Calculated properties

* strontium hydroxide in No. 186: HSE06 theoretical electronic band gap 5.4 eV